Task: estimate the r2SCAN+rVV10 result for hexagonal PbCsI₃ (No. 194).
Answer: ε(0) 19.7

Q: What does r2SCAN+rVV10, from the optical spectrum give for tetragonal SnLi₄Sb₃ (No. 123)?
A: The ħω_p (Drude) is 6.61 eV.